Computed values

[ωB97X-D3(BJ)] the reactant complex of the gas-phase protolysis RuO(OH)2F2 + H2O → RuO(OH)3F + HF, singlet: entropy at 298 K and 1 bar relative to the separated reactants = -122.9 J/(mol K), H-O distance (additional bond between the two reactants) = 1.74 Å, H-O Mayer bond order (additional bond between the two reactants) = 0.12, total Hirshfeld charge on the first reactant's atoms = -0.08 e
[RPBE on r2SCAN geometries] Ta₂C (tantalum hemicarbide) [P-3m1], cadmium interstitial (Cdᵢ) (remark: not checked against measurements; it pushes an atom of C off its site): solution energy (against bulk Cd) = 8.51 eV
[r2SCAN-D4//ωB97X-D3(BJ)] entrance-channel complex of the gas-phase TaHF₄ + AlH₃ → TaH₂F₃ + AlH₂F exchange reaction, spin singlet (remark: not checked against measurements): enthalpy at 298 K relative to the separated reactants = -116.9 kJ/mol
[HSE06 hybrid DFT] non-crystalline Ga-Zn oxide of metal composition Ga:Zn = 1:5, interstitial H (charge 0; as H on metal; nearest metals Zn at 1.6 Å, Zn at 1.7 Å, Zn at 2.6 Å, Zn at 2.7 Å and Ga at 3.3 Å) (remark: not checked against measurements; a learned potential made the glass; the structure isn't a minimum in HSE06): energy relative to the mean of the two neighbouring charge states (positive if this form is never stable, counting only the hydride at -1) = 2.51 eV
[ωB97M-V//ωB97X-D3(BJ)] Hf(CH₃O)₃(OH) + H₂O → Hf(CH₃O)₂(OH)₂ + CH₃OH (gas-phase protonolysis) (remark: this method missed its lab check on activation energies; the saddle lies below the separated products): activation enthalpy at 298 K (from separated reactants, singlet path) = -14.9 kJ/mol
[optB88-vdW//rev-vdW-DF2] SiF(ads) → F(ads) + Si(ads) on Si-terminated HfSi(210) in the b < c < a axis setting (remark: not checked against measurements): reaction energy (each species adsorbed separately) = -0.58 eV
[RPBE on rescaled r2SCAN geometries] Rh (metallic rhodium) [Fm-3m], brittle cleavage along a (111) sheet of Pb solutes occupying Rh lattice sites, 4.0 Pb atoms/nm² (1 per 4 primitive surface cells), charge-neutral supercell, cleaved between atomic layers 2.19 Å apart (remark: not checked against measurements; may be of another magnetic state): change in the rigid work of separation per Pb atom (from the pure crystal's) = -1.39 eV, peak traction (in rigid separation, estimated at r2SCAN's peak opening) = 23.2 GPa, relative change in the peak traction (from the pure crystal's, estimated at r2SCAN's peak opening) = -22.2 %
[r2SCAN with semicore states] amorphous In-Ga-Zn oxide (In:Ga:Zn = 2:1:3), Zn atom (bonded to 4 O at 1.95 to 2.04 Å), defect-free, quenched sample 7 (remark: such values missed their lab check; a learned potential made the glass): quadrupole coupling C_Q of ⁶⁷Zn = -13.0 MHz